Calculated properties

formula, symmetry, system, functional, remark, specific surface energy [J m-2]
GaSc4Te (001) surface, Pnma, -, DFT (r2SCAN), -, 0.86
LaMgNbO6Sr (10-1) surface, Pc, -, DFT (r2SCAN), -, 1.36
Ta2Be, I4/mcm, (100) surface, DFT (r2SCAN), -, 3.00
FeGa2Mn (213) surface, I4/mmm, -, r²SCAN+rVV10, -, 1.75
BaPdGa6, P4/mmm, (201) surface, DFT (r2SCAN), -, 0.87
MoV6 (3-2-12) surface, R-3, -, DFT (r2SCAN), -, 3.02
IrSc3Zn2 (151) surface, Cmmm, -, DFT (r2SCAN), -, 1.53
Al3O7PrSr (311) surface, Cmm2, -, DFT (r2SCAN), -, 1.54
HgMg2Se3 (101) surface, Cc, -, r²SCAN+rVV10, -, 0.52
GaOSc4 (100) surface, Cmcm, -, DFT (r2SCAN), perhaps lowered by a distortion, 1.23
DyPSe4 (011) surface, P-1, -, DFT (r2SCAN), -, 0.10
Au2BaSe4Si (010) surface, C222_1, -, r²SCAN+rVV10, -, 0.49
HfZnGa, P-6m2, (10-10) surface, DFT (r2SCAN), -, 1.67
GaSc4Zn3 (11-20) surface, R-3m, -, DFT (r2SCAN), -, 1.44
C3Te2Y6 (10-17) surface, R-3m, -, DFT (r2SCAN), -, 0.97
IrMn3 (10-13) surface, P6_3/mmc, -, DFT (r2SCAN), -, 1.97
Ag17Cu23 (001) surface, P1, -, DFT (r2SCAN), -, 1.10
Ta2W5, R-3m, (11-20) surface, DFT (r2SCAN), -, 3.36
AlTi2Zn (211) surface, P4/mmm, -, DFT (r2SCAN), -, 1.97
Bi24O41Sb2 (111) surface, P222, -, DFT (r2SCAN), -, 0.59
zinc-blende AlAs (311) surface, -, -, r²SCAN+rVV10, may be polar, 1.26
CdGeIn2N4 (210) surface, Pmn2_1, -, DFT (r2SCAN), -, 1.53
Co4Fe3 (107) surface, I4/mmm, -, DFT (r2SCAN), -, 2.68
SrAg2Bi2, P4/nmm, (102) surface, DFT (r2SCAN), -, 0.51